Simulation summary

RPBE run on Ag transport along the Σ9 (221) symmetric [1-10]-tilt grain boundary in face-centered cubic Au (remark: the same calculation in r2SCAN missed its lab check) finished: activation energy for migration of the Ag–vacancy pair on Au sites along [1-10] = 0.46 eV, activation energy for migration of the Ag–vacancy pair on Au sites along [11-4] = 0.55 eV, Ag interstitial(cy) migration barrier along [11-4] = 0.47 eV